Calculated properties

| crystal | case | theory | remark | lower-bound log₁₀ uptake-rate ratio, TiN(100)/Al₂O₃, at 250 °C | lower-bound log₁₀ uptake-rate ratio, TiN(100)/Al₂O₃, at 350 °C | upper limit of log10 of the uptake rate on TiN(100) over that on Al₂O₃ at 250 °C | upper limit of log10 of the uptake rate on TiN(100) over that on Al₂O₃ at 350 °C |
|---|---|---|---|---|---|---|---|
| bare TiN(100) versus amorphous Al2O3 with 7.2 OH per nm² | initial uptake of bis(tert-butylimido)bis(dimethylamido)molybdenum after the inhibitor pyridine (100 Pa; a full layer wherever it stays), precursor at 10 Pa | transition-state theory on rev-vdW-DF2//r2SCAN+rVV10 (no better than guessing on published processes) | this method missed its lab check on sticking probabilities; first steps on ideal surfaces, not a film's selectivity; one patch of a glass that a learned potential made; the limits are for a further step that takes 1 s or no time; the slab has a lower form; this approach missed its lab check on selectivity; uptake on TiN(100) may be too low | -46.3 | -39.1 | -45.0 | -38.0 |